Calculations on Ag2GeTe2S (Cmc21, no. 36) with r²SCAN+rVV10 yield a modulus of rigidity of 12.7 GPa, a Young modulus of 35.2 GPa, a Poisson's ratio of 0.38, a density of 5.82 g/cm^3, a bulk modulus of 48.6 GPa and a universal anisotropy of 0.40.